Computed values

CdAl$_2$SnAs$_4$ [I-4] was studied in r²SCAN+rVV10, where its shear modulus G equals 34 GPa and its Young's modulus equals 88 GPa. Within PBEsol, Lu$_3$Be$_2$Si$_3$ [Cmcm] is found to have a shear modulus G of 75.2 GPa and a Young's modulus of 180 GPa. BaOs$_2$O$_6$ [P4/mmm] was studied in r2SCAN, where its shear modulus G equals 98.4 GPa and its Young's modulus equals 256 GPa. Within r2SCAN, AgGe4As3 [P-43m] is found to have a shear modulus G of 11 GPa and a Young's modulus of 31 GPa. Within r2SCAN, ReN$_2$ [P4/mbm] is found to have a shear modulus G of 300 GPa and a Young's modulus of 726 GPa. Na$_3$NbO$_4$ [I-43m] was studied in r2SCAN, where its shear modulus G equals 52 GPa and its Young's modulus equals 125 GPa. Ni$_4$Ge$_3$Si [P2$_1$/m] was studied in r2SCAN, where its shear modulus G equals 75 GPa and its Young's modulus equals 195 GPa. Within r²SCAN+U, MnTiIrO$_6$ [P4$_2$nm] is found to have a shear modulus G of 104 GPa and a Young's modulus of 274 GPa.